DFT results

When an O atom (neighbours In at 2.11 Å (which has 4 O), In at 2.16 Å (5 O), In at 2.25 Å (6 O), In at 2.33 Å (6 O); 2.88 Å from the defect) at interstitial H (charge 0; as H on metal; nearest metals In at 1.9 Å, Ga at 2.5 Å, In at 3.0 Å, Zn at 3.2 Å and In at 3.3 Å) in amorphous multicomponent oxide with In, Ga and Zn cations in a mole ratio of 2:1:1 is calculated with LAK on r2SCAN geometries (remark: a learned potential made the glass; the structure isn't a minimum in HSE06; this form is never the stable one in HSE06), the isotropic ¹⁷O hyperfine constant a<sub>iso</sub> is -11.2 MHz, the principal ¹⁷O hyperfine coupling constant of smallest magnitude is 2.3 MHz, the intermediate-magnitude principal value of the ¹⁷O hyperfine tensor is 2.7 MHz and the largest-magnitude ¹⁷O A-tensor principal component is -38.6 MHz.

We ran r²SCAN on an SnS-type monolayer of GeSe (at -2% strain along the armchair axis with the other axis held, relaxed from a polar start) (remark: not checked against measurements) and found that its valence-band maximum (VBM) vs. vacuum above the slab is -4.988 eV and its conduction-band minimum (CBM) measured from the upper-surface vacuum level is -3.352 eV.